{"compound": "Mn3Si", "space_group": "I4mm", "experiment": "Mn3Si (Fm-3m): band gap = 0 eV (metallic, no gap)", "method": "r2SCAN", "calculated band gap [eV]": 0.00}
{"compound": "Ba2Zn3F10", "space_group": "#12", "method": "DD-r²SCANH with spin-orbit coupling", "excess of the least direct gap over the band gap by DD-r2SCANH [eV]": 0.05}